DFT results

r²SCAN+rVV10 predicts that rhombohedral LaTlSe2 (R-3m, No. 166) has a reaction energy ΔE_rxn for decomposition releasing Se(s) of 1.31 eV per Se atom.